| compound | case | theory | remark | C_Q(¹⁷O) [MHz] |
|---|---|---|---|---|
| amorphous InGaZnO4 (cooled at 3 K/ps) | O atom (bonded to 1 In, 1 Ga and 2 Zn at 1.83 to 2.63 Å), defect-free, quenched sample 8 | HSE06 on r²SCAN geometries | such values missed their lab check; a learned potential made the glass | -4.46 |